DFT results

Task: estimate the r²SCAN shifted to the HSE06 gap result for YRuH5 (Immm, #71).
Answer: a-axis refractive index at 589 nm 2.69, RI at 589 nm (along b) 2.95 and refractive index n_c at 589 nm 2.73

Task: estimate the r²SCAN+rVV10 shifted to the HSE06 gap result for K2ZrBr2Cl4 (C2/m, #12).
Answer: RI at 589 nm (11° from the c axis) 1.84, RI at 589 nm (along b) 1.84 and refractive index at 589 nm in a direction 46° from the a axis 1.91

Q: What does r²SCAN shifted to the HSE06 gap give for BaLaCdNbO6 (P1)?
A: The RI (λ = 589 nm, close to the ac-plane normal) is 2.14, the RI at 589 nm (20° from the c axis) is 2.16 and the refractive index at 589 nm in a direction 49° from the a axis is 2.16.

Q: What does r²SCAN+U shifted to the HSE06 gap give for Ba2CrO4 (Pnma, #62)?
A: The a-axis refractive index at 589 nm is 2.04, the RI at 589 nm (along b) is 1.98 and the refractive index n_c at 589 nm is 1.95.

Task: estimate the r²SCAN+rVV10 shifted to the HSE06 gap result for Ge4Te3Se (R3m, #160).
Answer: refractive index at 589 nm (E ⊥ c) 4.65 and refractive index n_c at 589 nm 5.15

Task: estimate the r²SCAN+rVV10 shifted to the HSE06 gap result for KGe3AsP2 (Pmc21).
Answer: a-axis refractive index at 589 nm 3.57, RI at 589 nm (along b) 3.16 and refractive index n_c at 589 nm 3.68

Q: What does r²SCAN+rVV10 shifted to the HSE06 gap give for Na2PdIBr6 (P1, #1)?
A: The refractive index n at 29° from [010] (λ = 589 nm) is 2.81, the refractive index at 589 nm in a direction 26° from the a axis is 2.47 and the RI at 589 nm (32° from the c axis) is 3.24.

Q: What does r²SCAN+rVV10 shifted to the HSE06 gap give for C12H2F8N2 (P21/c, #14)?
A: The RI at 589 nm (59° from the c axis) is 1.44, the RI at 589 nm (along b) is 2.08 and the refractive index at 589 nm in a direction 28° from the a axis is 2.30.

Task: estimate the r²SCAN shifted to the HSE06 gap result for SrZnO2 (Pna21).
Answer: a-axis refractive index at 589 nm 1.91, RI at 589 nm (along b) 1.87 and refractive index n_c at 589 nm 1.85

Task: estimate the r²SCAN+rVV10 shifted to the HSE06 gap result for Cs3Zr7BCl20 (R-3c, #167).
Answer: refractive index at 589 nm (E ⊥ c) 2.38 and refractive index n_c at 589 nm 2.36

Q: What does r²SCAN+rVV10 shifted to the HSE06 gap give for C13H20BNO2 (P-1)?
A: The refractive index at 589 nm in a direction 49° from the a axis is 1.59, the refractive index n at 6° from [010] (λ = 589 nm) is 1.73 and the RI at 589 nm (46° from the c axis) is 1.76.

Task: estimate the r²SCAN shifted to the HSE06 gap + spin-orbit coupling result for CsBi2Cl7 (Cmmm, #65).
Answer: a-axis refractive index at 589 nm 2.34, RI at 589 nm (along b) 2.52 and refractive index n_c at 589 nm 3.06

Task: estimate the r²SCAN+rVV10 shifted to the HSE06 gap result for C22H44N2O4 (P-1, #2).
Answer: RI at 589 nm (45° from the c axis) 1.56, refractive index n at 35° from [010] (λ = 589 nm) 1.61 and refractive index at 589 nm in a direction 16° from the a axis 1.62

Task: estimate the r²SCAN+U+rVV10 shifted to the HSE06 gap result for KNiRhBr6 (P312, #149).
Answer: refractive index at 589 nm (E ⊥ c) 2.21 and refractive index n_c at 589 nm 2.06

Q: What does r²SCAN+rVV10 shifted to the HSE06 gap give for SrMg2Sb2 (P-3m1, #164)?
A: The refractive index at 589 nm (E ⊥ c) is 3.51 and the refractive index n_c at 589 nm is 3.57.

Q: What does r²SCAN+rVV10 shifted to the HSE06 gap give for C12H8Br2CoN4 (Pnnm, #58)?
A: The a-axis refractive index at 589 nm is 1.89, the RI at 589 nm (along b) is 2.00 and the refractive index n_c at 589 nm is 1.62.